Computed values

orthorhombic Ca₃Zn₂Cd₂ (Immm); LDA (VWN); electronic DOS in a window of about ±0.4 eV centered on the Fermi energy 0.679 states/eV per atom
triclinic In₅GaP₂Sb₄ (P1); PBEsol; electronic DOS in a window of about ±0.4 eV centered on the Fermi energy 0.066 states/eV per atom
tetragonal Y₄InSe₃ (I4/mmm), substitutional P on the Se site (site 2 of 2), 1 in every 15 substituted; r²SCAN+SOC (remark: doubtful: it includes the strain energy of another functional's geometry); ΔE_sub 0.28 eV
trigonal Sc₂TiB₆ (P-31m), substitutional Zr on the Sc site, 1 in every 12 substituted; r2SCAN; a 5.377 Å; cell parameter along the c axis 3.424 Å; mean dopant–neighbour distance over the 12 closest atoms 2.497 Å; atomic volume change ΔΩ/Ω0 0.210 %
tetragonal EuBi₂O₄Cl (P4/mmm); HSE06; electronic DOS in a window of about ±0.4 eV centered on the Fermi energy 0.000 states/eV per atom; maximum site-projected spin moment 5.988 Bohr magnetons
monoclinic Ba₂InSnAs (P2₁/m); MACE-MPA-0 (machine-learned potential); bulk modulus B 22 GPa
rhombohedral Ga₄AlN₂P₃ (11-20) surface (R3m), thickness t = 7.2 Å; r²SCAN+SOC; E_vac − E_VBM 5.63 eV
hexagonal lanthanum yttriate (LaYO₃) (P-6m2), substitutional As on the O site, 1 in every 18 substituted; LDA (remark: doubtful: it includes the strain energy of another functional's geometry); ΔE_sub 7.98 eV
Sr2CrNbO6 (C2/m), F substituting for O (5-fold site), 1 in 18; PBEsol+DMFT (remark: not the ground state); largest persistent d-electron local moment in the paramagnet 2.818 Bohr magnetons; max. d-shell μ_inst 2.986 Bohr magnetons
ZnTe (F-43m), Ga substituting for Zn, 3.7% Ga; DD-RSH-CAM (remark: doubtful: the k-mesh, or the interpolation on it, may be too coarse); calculated largest eigenvalue gap in the neighborhood of the Fermi level 1.333 eV; net spin magnetisation per cell 1 Bohr magnetons; maximum site-projected spin moment 0.260 Bohr magnetons; vs lab value: undoped ZnTe (cubic, F-43m): band gap = 2.26 eV (300 K)
trigonal Ir₂In₃ (P-3m1); v2-sregTM; electronic DOS in a window of about ±0.2 eV centered on the Fermi energy 0.607 states/eV per atom
orthorhombic Ba₂ZnBi₂ (Cmc2₁), substitutional Te on the Bi site (8-fold site), 1 in every 12 substituted; r²SCAN+D3(BJ) (remark: doubtful); ΔE_sub -1.26 eV
CoTeS, substitutional Se on the S site in a sheet, 1 in every 12 substituted; LDA (remark: doubtful); E_vac − EF 4.58 eV
tetragonal Ti₃Co₅B₂ (P4/mbm); r²SCAN+rVV10; electronic DOS in a window of about ±0.4 eV centered on the Fermi energy 0.589 states/eV per atom
hexagonal HfAuAl (10-10) surface (P-62m), thickness t = 11.7 Å; PBEsol; electronic DOS in a window of about ±0.2 eV centered on the Fermi energy 0.650 states/eV per atom
tetragonal MnPd₅Si (P4/mmm), neutral missing Pd atom (11-fold site), calculated in a cell of 28 atoms; r2SCAN; electronic DOS in a window of about ±0.4 eV centered on the Fermi energy 0.344 states/eV per atom; electron spin polarization in an energy window around EF 8.76 %; net spin magnetisation per cell 17.43 Bohr magnetons; maximum site-projected spin moment 4.303 Bohr magnetons